DFT results

## triclinic C20H12Cl2N2Pd (space group P-1, triclinic)
r²SCAN+rVV10 results
electron density of states mass: 2.7 m_e
effective density of conduction states at 300 K: 1.1e+20 per cm³
distance to the next conduction band: 0.05 eV
hole mass: 14 m_e
hole density of states mass: 7.2 m_e
effective density of valence states at 300 K: 4.8e+20 per cm³